crystal; space group; system; method; result
SnS2; -; sheet, +4% uniaxial strain along a shortest lattice vector, other dimensions held; DFT-PBE; "total energy per atom referenced to zero strain 12.29 meV per atom; 2D uniaxial stress σ (positive in tension) 2.346 N/m"
LiBaBi; P-62m; +2% uniaxial strain along [0001], other dimensions held; PBE+D3(BJ); "total energy per atom referenced to zero strain 2.319 meV per atom; uniaxial tensile stress (negative in compression) 1.198 GPa"
orthorhombic SrAl2TiO6; Imm2; -2% biaxial strain in the (010) plane; DFT-PBE; "total energy per atom referenced to zero strain 8.523 meV per atom; average in-plane stress (tensile positive) -6.429 GPa"
TiSTe; -; sheet, -1% biaxial strain in its plane; SevenNet-l3i5 (machine-learned potential); "total energy per atom referenced to zero strain 1.189 meV per atom; average in-plane stress (tensile positive) -0.512 N/m"
CuS; P42/mmc; +3% uniaxial strain along [110]; MACE-MPA-0 (machine-learned potential); "total energy per atom referenced to zero strain 1.027 meV per atom; uniaxial tensile stress (negative in compression) 0.625 GPa"
tetragonal FeCo6Pt7; P4/mmm; -1% biaxial strain in the (001) plane; EAM (force field); "total energy per atom referenced to zero strain 1.365 meV per atom; average in-plane stress (tensile positive) -1.740 GPa"
Ti3CN2; P-3m1; +1.5% biaxial strain in the (0001) plane, other dimensions held; CHGNet 0.3.0 (machine-learned potential); "total energy per atom referenced to zero strain 8.671 meV per atom; average in-plane stress (tensile positive) 8.873 GPa"
1T-HfSe2; -; -1% biaxial strain in the (0001) plane; CHGNet 0.3.0+D3(BJ) (machine-learned potential); "total energy per atom referenced to zero strain 0.969 meV per atom; average in-plane stress (tensile positive) -0.642 GPa"
orthorhombic BeZnO2; Pmn2_1; -1% biaxial strain in the (001) plane; optB88-vdW; "total energy per atom referenced to zero strain 0.186 meV per atom; average in-plane stress (tensile positive) -0.877 GPa"
hexagonal InAlO3; P6_3/mmc; +0.5% biaxial strain in the (0001) plane; PET-MAD-S 1.6 (machine-learned potential); "total energy per atom referenced to zero strain 0.589 meV per atom; average in-plane stress (tensile positive) 1.720 GPa"
monoclinic ordered In0.125Ga0.75Al0.125N; Cm; +3% uniaxial strain along [100], other dimensions held; PET-OMAD-S (machine-learned potential); "total energy per atom referenced to zero strain 10.56 meV per atom; uniaxial tensile stress (negative in compression) 9.396 GPa"
monoclinic ordered Mg0.5Zn0.5WO4; P2; +1% uniaxial strain along [001]; DFT-PBEsol; "total energy per atom referenced to zero strain 0.645 meV per atom; uniaxial tensile stress (negative in compression) 2.095 GPa"
monoclinic ordered SnSe1.25S0.75; Cm; +1% uniaxial strain along [100], other dimensions held; DFT-PBE; "total energy per atom referenced to zero strain 0.543 meV per atom; uniaxial tensile stress (negative in compression) 0.644 GPa"
3C-SiC; F-43m; +3.6% uniaxial strain along [110]; Tersoff (force field); "total energy per atom referenced to zero strain 19.70 meV per atom; uniaxial tensile stress (negative in compression) 17.13 GPa"
8H-ZnS; -; -4.5% biaxial strain in the (0001) plane, other dimensions held; MACE-MPA-0 (machine-learned potential); "total energy per atom referenced to zero strain 50.15 meV per atom; average in-plane stress (tensile positive) -9.872 GPa"
A15 Zr3Au; -; -2% biaxial strain in the (110) plane; PET-OMat-S (machine-learned potential); "total energy per atom referenced to zero strain 10.30 meV per atom; average in-plane stress (tensile positive) -3.993 GPa"